First-principles data

Calculations on the neutral v_S defect (site 6 of 8) in trigonal TaMo2VS8 [P3m1] (36-site supercell, all Δμ = 0 relative to the elemental phases) with rVV10 yield a defect formation energy of 3.01 eV.

With GGA-PBEsol, we obtain for a neutral P-on-Sb antisite (site 1 of 3) in Ga8PAs4Sb3 [Cm] (32-atom cell, from the pure elements) a defect formation energy of -0.48 eV.

With AM05, we obtain for the neutral V_Pt defect in tetragonal PtIr3 [P4/mmm] (48-site supercell, μ_Ir at the Ir-rich limit) (remark: doubtful: it includes the strain energy of another functional's geometry) a defect formation energy of 1.97 eV.

With r2SCAN+D3(BJ), we obtain for the neutral H_i defect in tetragonal AuPtK5O2 [P4/mmm] (36-site supercell, all Δμ = 0 relative to the elemental phases) a defect formation energy of -0.09 eV.

With GAM, we obtain for the neutral V_Ti defect (site 3 of 3) in rhombohedral NbTi3ZrN5 [R3m] (40-site supercell, all Δμ = 0 relative to the elemental phases) (remark: doubtful: it includes the strain energy of another functional's geometry) a defect formation energy of 1.97 eV.

Calculations on the neutral V_La defect (next to 1 Ge, 2 P and 3 Te) in monoclinic La4GePTe2 [P2/m] (32-site supercell, all Δμ = 0 relative to the elemental phases) with TM (remark: doubtful: it includes the strain energy of another functional's geometry) yield a defect formation energy of 4.25 eV.

Calculations on a neutral Se vacancy in Cu2BiInSe4 [I-42m] (32-atom cell, from the pure elements) with HSE06 hybrid DFT (remark: doubtful: it includes the strain energy of another functional's geometry) yield a defect formation energy of 1.67 eV.

Calculations on the neutral V_C defect (site 1 of 4) in orthorhombic SnSi5C4Ge2 [Pmm2] (48-site supercell, all Δμ = 0 relative to the elemental phases) with r2SCAN meta-GGA yield a defect formation energy of -0.50 eV.

With HSE06 hybrid DFT, we obtain for the neutral V_P defect (site 1 of 4) in rhombohedral Al6InP4As3 [R3m] (42-site supercell, all Δμ = 0 relative to the elemental phases) (remark: doubtful: it includes the strain energy of another functional's geometry) a defect formation energy of 4.65 eV.

With GGA-PBEsol, we obtain for a neutral F interstitial in Ga5AlN6 [C222] (24-atom cell, from the pure elements) a defect formation energy of 1.34 eV.

Calculations on the neutral V_Zr defect in hexagonal Fe3Zr2Ge [P63/mmc] (36-site supercell, all Δμ = 0 relative to the elemental phases) with r2SCAN meta-GGA yield a defect formation energy of 2.93 eV.

With r2SCAN meta-GGA, we obtain for the neutral V_Se defect (site 2 of 2) in trigonal Zn7HgS6Se2 [P3m1] (48-site supercell, all Δμ = 0 relative to the elemental phases) a defect formation energy of 3.82 eV.

Calculations on the neutral Ge_Sn defect (site 1 of 6) in monoclinic Sn3Ge4 [Cm] (42-site supercell, μ_Sn at the Sn-rich limit) with GGA-PBEsol yield a defect formation energy of -0.06 eV.

Calculations on the neutral Te_Se defect (site 3 of 3) in monoclinic Zn3Mg2Se3Te2 [Cm] (30-site supercell, all Δμ = 0 relative to the elemental phases) with PBEsol+D3(BJ) (remark: doubtful: it includes the strain energy of another functional's geometry) yield a defect formation energy of 0.87 eV.

Calculations on the neutral F_i defect in monoclinic CrSrF5 [C2/c] (28-site supercell, all Δμ = 0 relative to the elemental phases) with r2SCAN meta-GGA yield a defect formation energy of -0.76 eV.

With r2SCAN+rVV10, we obtain for a neutral Mo vacancy (site 2 of 2) in WMo2SnS8 [P3m1] (36-atom cell, from the pure elements) a defect formation energy of 6.08 eV.

With revTPSS, we obtain for a neutral Lu vacancy in LuBiO4 [C2/c] (24-atom cell, from the pure elements) (remark: doubtful: it includes the strain energy of another functional's geometry) a defect formation energy of 14.49 eV.

With HSE06 hybrid DFT, we obtain for a neutral In vacancy (4-fold site) in Sr2Ag4In3Al [P-4m2] (30-atom cell, from the pure elements) (remark: doubtful: it includes the strain energy of another functional's geometry) a defect formation energy of 0.83 eV.

With HSE06 hybrid DFT, we obtain for the neutral V_Ge defect (next to 4 Si) in orthorhombic GeSi2 [Fmmm] (60-site supercell, μ_Si at the Si-rich limit) (remark: doubtful: it includes the strain energy of another functional's geometry) a defect formation energy of 4.28 eV.

With r2SCAN+rVV10+SOC, we obtain for a neutral Se-on-S antisite (next to 3 Ta) in Hf2TaS2Se4 [P3m1] (36-atom cell, from the pure elements) (remark: doubtful: it includes the strain energy of another functional's geometry) a defect formation energy of 0.37 eV.

Calculations on the neutral v_S defect (site 3 of 7) in monoclinic VW3S7Se [Pm] (24-site supercell, all Δμ = 0 relative to the elemental phases) with r2SCAN meta-GGA (remark: doubtful: it includes the strain energy of another functional's geometry) yield a defect formation energy of 3.02 eV.

With r2SCAN meta-GGA, we obtain for a neutral Cu-on-Pd antisite in Pd4NiCu3 [P4/mmm] (32-atom cell, from the pure elements) a defect formation energy of 0.04 eV.

With r2SCAN meta-GGA, we obtain for the neutral In_Pd defect in tetragonal AlInAu2Pd2Ti2 [P-4m2] (32-site supercell, all Δμ = 0 relative to the elemental phases) a defect formation energy of 1.76 eV.

With PET-OMat-S (machine-learned potential), we obtain for the neutral V_Te defect (site 2 of 3) in hexagonal Mo2WTe6 [P-6m2] (36-site supercell, all Δμ = 0 relative to the elemental phases) (remark: doubtful: it includes the strain energy of another functional's geometry) a defect formation energy of 2.77 eV.

With r2SCAN meta-GGA, we obtain for the neutral V_P defect in monoclinic Bi3PS3 [P21/m] (28-site supercell, all Δμ = 0 relative to the elemental phases) a defect formation energy of 1.39 eV.

With SevenNet-0+D3(BJ) (machine-learned potential), we obtain for a neutral F vacancy (6-fold site) in LaF2I [R-3m] (32-atom cell, from the pure elements) a defect formation energy of 5.60 eV.

Calculations on the neutral O_i defect in rhombohedral ZrLa6O12 [R-3] (38-site supercell, all Δμ = 0 relative to the elemental phases) with SevenNet-l3i5 (machine-learned potential) yield a defect formation energy of 0.38 eV.

Calculations on the neutral V_Ti defect (site 1 of 2) in rhombohedral Ti3Al4C6 [R-3m] (52-site supercell, all Δμ = 0 relative to the elemental phases) with r2SCAN+rVV10 yield a defect formation energy of 9.26 eV.

Calculations on the neutral N_C defect in tetragonal Al4CN2O [I-42m] (40-site supercell, all Δμ = 0 relative to the elemental phases) with GGA-PBEsol yield a defect formation energy of -1.84 eV.

With HSE06 hybrid DFT, we obtain for a neutral Bi vacancy in Ag3GaBi3S8 [R-3m] (30-atom cell, from the pure elements) (remark: doubtful: it includes the strain energy of another functional's geometry) a defect formation energy of 3.62 eV.

Calculations on the neutral V_Cd defect (site 2 of 4) in trigonal Hg3Cd4MgS8 [P3m1] (48-site supercell, all Δμ = 0 relative to the elemental phases) with r2SCAN meta-GGA yield a defect formation energy of 4.36 eV.

Calculations on the neutral Mg_Ru defect in cubic AlRuNbMg [F-43m] (32-site supercell, all Δμ = 0 relative to the elemental phases) with MACE-MPA-0 (machine-learned potential) yield a defect formation energy of 2.84 eV.